Within PET-OMat-S+D3(BJ) (machine-learned potential), CH7P7O4 (No. 7) (under 1.5 GPa) is found to have an average volume per atom of 12.9 Å³ per atom.
Ag2ZnSiS4 (No. 7) (under 1.5 GPa) was studied in PBEsol, where its average volume per atom equals 19.8 Å³ per atom.
Within TM, NaLiV2S4 (No. 164) is found to have an average volume per atom of 15.1 Å³ per atom.
MgSnBi2 (I-42d) (at 6 GPa) was studied in TPSS, where its average volume per atom equals 33.5 Å³ per atom.
Within r²SCAN, MnFe3PtNi3 (No. 115) is found to have an average volume per atom of 12.1 Å³ per atom.
Within rev-vdW-DF2, SnMo3S2Se6 (No. 156) is found to have an average volume per atom of 20.9 Å³ per atom.
Within r2SCAN+D3(BJ), zinc metaborate (ZnB2O4) (No. 87) is found to have an average volume per atom of 9.3 Å³ per atom.
VMn2 (No. 227) was studied in BLYP, where its average volume per atom equals 12.2 Å³ per atom.
Ta2TiVO8 (No. 65) was studied in HSE06, where its average volume per atom equals 11.2 Å³ per atom.
V2MoO6 (No. 162) (biaxially strained by +2.4% in the (0001) plane) was studied in CHGNet 0.3.0 (machine-learned potential), where its average volume per atom equals 10.9 Å³ per atom.
Al2B4NAs5 (No. 8) was studied in PBEsol, where its average volume per atom equals 14.7 Å³ per atom.
Sc3RhGaAl2SnGe (No. 46) was studied in PET-OMat-S (machine-learned potential), where its average volume per atom equals 18.7 Å³ per atom.
Within mBEEF, Cs6OSe2 (No. 164) (under 1.5 GPa) is found to have an average volume per atom of 37.6 Å³ per atom.
HfZrMoS6 (No. 163) was studied in rev-vdW-DF2 (remark: doubtful: the cells may be in different spin or electronic states, so their differences needn't come from the stated change), where its average volume per atom equals 20.4 Å³ per atom.
Within PET-OMat-S (machine-learned potential), NpSe (Fm-3m) is found to have an average volume per atom of 24.5 Å³ per atom.
Ba3PSb (No. 59) was studied in HSE06, where its average volume per atom equals 40.0 Å³ per atom.